Within DFT-r2SCAN, Ag7Cr2F9 in #143 is found to have a ΔE_f of -1.74 eV/atom.
Hf3Nb2N6 in P4/mmm was studied in DFT-r2SCAN, where its ΔE_f equals -1.51 eV/atom.
K3FeO3 in #12 was studied in r²SCAN+rVV10, where its ΔE_f equals -1.66 eV/atom.
Fe3VO6 in #33 was studied in r²SCAN+U, where its ΔE_f equals -1.84 eV/atom.
Al4V2O11 in P321 was studied in r²SCAN+U, where its ΔE_f equals -2.87 eV/atom.
CuSn2As2 in R-3m was studied in DFT-r2SCAN, where its ΔE_f equals 0.07 eV/atom.
Within r²SCAN+rVV10, Li2SrTe2 in #164 is found to have a ΔE_f of -1.52 eV/atom.
Tl3Fe2Cl9 in #164 was studied in r²SCAN+U+rVV10, where its ΔE_f equals -1.14 eV/atom.
ZrNbCo in #70 was studied in DFT-PBE, where its ΔE_f equals -0.19 eV/atom.
Zn3Sn2ON4 in #9 was studied in DFT-r2SCAN, where its ΔE_f equals -0.37 eV/atom.
CsHgBO3 in #174 was studied in r²SCAN+rVV10, where its ΔE_f equals -1.70 eV/atom.
Within r²SCAN+rVV10, TlFeI3 in #62 is found to have a ΔE_f of -0.48 eV/atom.
K2NaTlP2 in #72 was studied in r²SCAN+rVV10, where its ΔE_f equals -0.41 eV/atom.
Within r²SCAN+rVV10, CoVO2(OH)2 in P21 is found to have a ΔE_f of -1.71 eV/atom.
Within DFT-HSE06, NaYVO4 in #113 is found to have a ΔE_f of -2.89 eV/atom.
Within DFT-r2SCAN, K2Hf3ZrO9 in C2/m is found to have a ΔE_f of -3.33 eV/atom.